According to RPBE, Zn migration along the Σ9 (221)[1-10] symmetrical tilt grain boundary in fcc Rh (remark: the same calculation in r2SCAN missed its lab check) has a migration energy of the Zn–vacancy pair on Rh sites along [1-10] of 1.00 eV, a migration energy of the Zn–vacancy pair on Rh sites along [11-4] of 1.12 eV, a Zn interstitial(cy) migration barrier along [1-10] of 0.72 eV and a Zn interstitial(cy) migration barrier along [11-4] of 1.60 eV.